According to optB88-vdW, the Zn2AuZr (110) surface [Fm-3m] (t_film = 4.5 Å) (remark: doubtful) has a D(E) averaged from about 0.2 eV below to about 0.2 eV above EF of 0.730 states/eV per atom. According to HSE06 hybrid DFT, Ga2PbO4 [Fd-3m] has a formation enthalpy of -1.54 eV/atom.